Simulation summary

Within optB86b-vdW, a 5-layer stack of WSe2 in AbA BcB AbA BaB AcA stacking (sites lettered from the bottom, anions in capitals) (remark: not checked against measurements) is found to have a vdW gap d_vdW between layers 1 and 2 from the bottom (atomic plane to atomic plane) of 3.197 Å, a vdW gap d_vdW between layers 2 and 3 from the bottom (atomic plane to atomic plane) of 3.198 Å, a vdW gap d_vdW between layers 3 and 4 from the bottom (atomic plane to atomic plane) of 3.189 Å and a vdW gap d_vdW between layers 4 and 5 from the bottom (atomic plane to atomic plane) of 3.199 Å.

Within optB86b-vdW, a 3 ML film of MoS2 with layer sequence (AbA)(BcB)(CaC) (sites lettered from the bottom, anions in capitals) (remark: not checked against measurements) is found to have a vdW gap d_vdW between layers 1 and 2 from the bottom (atomic plane to atomic plane) of 3.039 Å and a vdW gap d_vdW between layers 2 and 3 from the bottom (atomic plane to atomic plane) of 3.039 Å.

a 5-layer stack of WS2 in AbA CaC AbA CaC AcA stacking (sites lettered from the bottom, anions in capitals) was studied in r2SCAN+rVV10, where its vdW gap d_vdW between layers 1 and 2 from the bottom (atomic plane to atomic plane) equals 3.129 Å, its vdW gap d_vdW between layers 2 and 3 from the bottom (atomic plane to atomic plane) equals 3.119 Å, its vdW gap d_vdW between layers 3 and 4 from the bottom (atomic plane to atomic plane) equals 3.119 Å and its vdW gap d_vdW between layers 4 and 5 from the bottom (atomic plane to atomic plane) equals 3.137 Å.